rev-vdW-DF2 predicts that Si(CH3)3(N(C(CH3)(NCH3))(CH3)) adsorbed on Cu(111) has a shortest N–Cu bond length between adsorbate and surface of 2.13 angstrom, a r_max(C–N), adsorbate-internal bonds of 1.47 angstrom, a r(C–C) within the adsorbate of 1.51 angstrom, an intra-adsorbate N–Si bond length of 1.81 angstrom and a r_max(Si–C), adsorbate-internal bonds of 1.88 angstrom.